{"compound": "ClCs5F4 (100) surface", "space_group": "C2/m", "system": "12.5 Å thick", "method": "HSE06", "γ_surf [J/m²]": 0.17}
{"compound": "La2OSe2", "space_group": "Cmc21", "system": "(110) surface, 8.0 Å film", "method": "SevenNet-0 (machine-learned potential)", "γ_surf [J/m²]": 0.72}
{"compound": "Co6Ga5Hf (010) surface", "space_group": "Cmmm", "system": "6.1 Å thick", "method": "HSE06", "remark": "doubtful: it includes the strain energy of another functional's geometry", "γ_surf [J/m²]": 0.87}
{"compound": "MgScHfFe", "space_group": "P4mm", "system": "(110) surface, 10.8 Å film", "method": "WC", "remark": "doubtful: it includes the strain energy of another functional's geometry", "γ_surf [J/m²]": 1.55}
{"compound": "Br6CdInTl (11-20) surface", "space_group": "P312", "system": "3.5 Å thick", "method": "PBEsol", "γ_surf [J/m²]": 0.10}
{"compound": "Ca4Ga2N (110) surface", "space_group": "I4_1/amd", "system": "8.4 Å thick", "method": "HISS", "remark": "doubtful: it includes the strain energy of another functional's geometry", "γ_surf [J/m²]": 0.89}
{"compound": "Ta3W2Ru", "space_group": "P4/mmm", "system": "(110) surface, 9.0 Å film", "method": "r2SCAN", "γ_surf [J/m²]": 3.06}
{"compound": "ZrGeO4 (zirconium germanate)", "space_group": "I4_1/amd", "system": "(110) surface plane, 11.9 Å thick", "method": "MS0", "remark": "doubtful: it includes the strain energy of another functional's geometry", "γ_surf [J/m²]": 1.15}
{"compound": "half-Heusler RhSbTh (110) surface", "system": "7.0 Å thick", "method": "MACE-MPA-0 (machine-learned potential)", "γ_surf [J/m²]": 1.06}
{"compound": "Nb3W3Mo2", "space_group": "Immm", "system": "(100) surface, 9.0 Å film", "method": "r2SCAN", "γ_surf [J/m²]": 2.93}
{"compound": "HInKSb (11-20) surface", "space_group": "R3m", "system": "11.3 Å thick", "method": "PET-OMat-S+D3(BJ) (machine-learned potential)", "γ_surf [J/m²]": 0.46}
{"compound": "Y2Pt2Bi", "space_group": "P4/mbm", "system": "(100) surface, 15.8 Å film", "method": "LDA", "remark": "doubtful: it includes the strain energy of another functional's geometry", "γ_surf [J/m²]": 1.39}